Computed values

Task: estimate the GW (G₀W₀@PBE) result for GeSiS4 (space group I-4) (+3% uniaxial strain along [001]).
Answer: computed band gap Eg 3.8 eV

Task: estimate the HSE06 result for Ga3Al3As5Sb (space group #156) (biaxial ε∥ = -2%, (0001) plane).
Answer: computed band gap Eg 0.8 eV

Q: What does HSE06@PBE give for Sr2ZrSnO6 (space group I4/m)?
A: The computed band gap Eg is 6.0 eV.

Task: estimate the GLLB-SC result for hexagonal GaN (-1% [1-100] uniaxial strain).
Answer: computed band gap Eg 2.9 eV
Measurements on unstrained GaN (wurtzite, P63mc) find a band gap of 3.4 eV (at Γ).

Q: What does B3PW91 give for GaAl2AsSb2 (space group P3m1)?
A: The computed band gap Eg is 1.1 eV.

Task: estimate the WC result for IrSi (space group #221) (keeping the CoSi lattice).
Answer: computed band gap Eg 0.0 eV

Task: estimate the r2SCAN result for ordered NiGe0.5Si0.5 (space group #11) (biaxial ε∥ = -1%, (001) plane).
Answer: computed band gap Eg 0.0 eV

Task: estimate the PBE0@PBE result for Rb2AgBiCl6 (space group #225).
Answer: computed band gap Eg 3.6 eV

Task: estimate the GW (G₀W₀@PBE) result for wurtzite AlAs.
Answer: computed band gap Eg 2.4 eV
In experiments on AlAs (F-43m), the band gap is 2.16 eV (298 K).

Q: What does r2SCAN give for Zr2TiO6 (space group #164)?
A: The computed band gap Eg is 2.3 eV.

Task: estimate the AM05 result for NiAg3 (space group #221) (keeping the PtAg3 lattice).
Answer: computed band gap Eg 0.0 eV

Task: estimate the GW (G₀W₀@LDA) result for Y2InN3 (space group P-3m1) (at 15 GPa).
Answer: computed band gap Eg 2.1 eV

Task: estimate the PBE+D3(BJ) result for Sn4S5Te3 (space group Cm) (+3% biaxial strain in the (100) plane, other dimensions held).
Answer: computed band gap Eg 0.0 eV

Task: estimate the PBE0@PBE result for CsLiWO4 (space group #216).
Answer: computed band gap Eg 6.7 eV

Q: What does GW (G₀W₀@PBE) give for Mg2SiO4 (space group #139)?
A: The computed band gap Eg is 5.8 eV.
Experiment gives Mg2SiO4 (forsterite, Pnma) an optical gap of 7.5 eV (single crystal, onset of absorption, possibly excitonic, band gap may be higher, optical transmission).

Q: What does HSE06@PBE give for Y2Ge2Te5 (space group #164) (P-3m1-ordered, unlike-pair fraction 29%)?
A: The computed band gap Eg is 1.4 eV.